DFT results

N2Zr3 [#167], (0001) surface, film 7.8 angstroms in thickness by DFT (PBEsol) → mean distance to the nearest neighbour 2.137 Å, distance between the film's outermost nuclei 6.843 Å, shortest distance between two atoms 2.042 Å
CoCu2 [#139], (001) surface, film 5.5 angstroms in thickness by DFT (PBEsol) → mean distance to the nearest neighbour 2.449 Å, distance between the film's outermost nuclei 3.558 Å, shortest distance between two atoms 2.449 Å
Cu2Pt [#11], (010) surface, film 6.7 angstroms in thickness by r2SCAN meta-GGA → mean distance to the nearest neighbour 2.513 Å, distance between the film's outermost nuclei 5.229 Å, shortest distance between two atoms 2.478 Å
HfO4Sn [#11], (010) surface, film 3.5 angstroms in thickness by DFT (PBE) → mean distance to the nearest neighbour 1.995 Å, distance between the film's outermost nuclei 2.801 Å, shortest distance between two atoms 1.945 Å
Mo, (111) surface, film 8.1 angstroms in thickness by DFT (PBEsol) → mean distance to the nearest neighbour 2.557 Å, distance between the film's outermost nuclei 6.693 Å, shortest distance between two atoms 2.442 Å
alpha-Sr2VO4 [I4/mmm], (001) surface, 6.3 Å film by DFT (PBEsol) → mean distance to the nearest neighbour 2.121 Å, distance between the film's outermost nuclei 3.932 Å, shortest distance between two atoms 1.891 Å
Ag, (111)-oriented slab, around 7 angstroms thick, outermost silver swapped out for platinum by DFT (PBE) → mean distance to the nearest neighbour 2.863 Å, height between the outermost atoms 4.619 Å, distance from a replaced site to the nearest atom of the rest of the film 2.863 Å
ordered Sn2.5Ge0.5C2 [#160], (11-20) surface, film 7.5 angstroms in thickness by r2SCAN meta-GGA → mean distance to the nearest neighbour 2.186 Å, distance between the film's outermost nuclei 7.335 Å, shortest distance between two atoms 2.072 Å
Cd4SSeTe2 [#160], (11-20) surface, film 11.0 angstroms in thickness by r2SCAN meta-GGA → mean distance to the nearest neighbour 2.650 Å, distance between the film's outermost nuclei 9.883 Å, shortest distance between two atoms 2.471 Å
C3HfNbTa [#107], (110) surface, film 4.5 angstroms in thickness by r2SCAN meta-GGA → mean distance to the nearest neighbour 2.174 Å, distance between the film's outermost nuclei 2.316 Å, shortest distance between two atoms 2.124 Å
ZrTaC2 [P4/mmm], (110) surface, 6.9 Å film by DFT (PBE) → mean distance to the nearest neighbour 2.233 Å, distance between the film's outermost nuclei 4.662 Å, shortest distance between two atoms 2.101 Å
bcc Ra, (110) surface, film 10.7 angstroms in thickness by r2SCAN meta-GGA → mean distance to the nearest neighbour 4.499 Å, distance between the film's outermost nuclei 7.298 Å, shortest distance between two atoms 4.499 Å
aragonite-type CO3Pb, (010) surface, film 7.7 angstroms in thickness by DFT (PBEsol) → mean distance to the nearest neighbour 1.517 Å, distance between the film's outermost nuclei 7.269 Å, shortest distance between two atoms 1.248 Å
orthorhombic Cu2GeSe3 [Imm2], (100) surface, 8.1 Å film by DFT (PBE) → mean distance to the nearest neighbour 2.380 Å, distance between the film's outermost nuclei 6.563 Å, shortest distance between two atoms 2.352 Å
Ge2LaPd2 [#139], (100) surface, film 4.3 angstroms in thickness by DFT (PBEsol) → mean distance to the nearest neighbour 2.550 Å, distance between the film's outermost nuclei 2.635 Å, shortest distance between two atoms 2.473 Å
AlCu, (110)-oriented slab, around 8 angstroms thick, outermost aluminum swapped out for iridium by DFT (PBEsol) → mean distance to the nearest neighbour 2.509 Å, height between the outermost atoms 6.069 Å, distance from a replaced site to the nearest atom of the rest of the film 2.520 Å